First-principles data

gas-phase reaction HfI4 + Si(OCH3)(OSiH3)3 → Hf(CH3O)I3 + SiI(OSiH3)3, second reactant: a molecular model of a methoxy group; surface modeled: silica | transition-state theory with Eckart tunneling on ωB97M-V//ωB97X-D3(BJ) (remark: not checked against measurements; another of the model's groups binds in the highest saddle, which may lie too low; overstated, as the saddle lies below the reactants) | log₁₀ reaction probability per collision (100 °C, high-pressure limit): -8.6 | log₁₀ reaction probability per collision (200 °C, high-pressure limit): -8.5 | log₁₀ reaction probability per collision (300 °C, high-pressure limit): -8.4 | log₁₀ reaction probability per collision (400 °C, high-pressure limit): -8.2